Simulation summary

We ran PBEsol+D3 on a 2D sheet of Sb$_{2}$S$_{3}$ (uniaxial strain of +0.8% parallel to the shortest primitive vector) and found that its theoretical minimum vertical band gap is 1.361 eV.
We ran r2SCAN meta-GGA on a 2D sheet of InTe and found that its theoretical minimum vertical band gap is 1.914 eV.
We ran DFT (PBEsol) on CsKNaYCl6 in F-43m (on the lattice of CsRbNaYCl6) and found that its theoretical minimum vertical band gap is 5.018 eV.
When KNaTa$_{2}$O$_{6}$ in Amm2 (-1.5% equibiaxial strain in (100)) is calculated with WC, the theoretical minimum vertical band gap is 2.392 eV.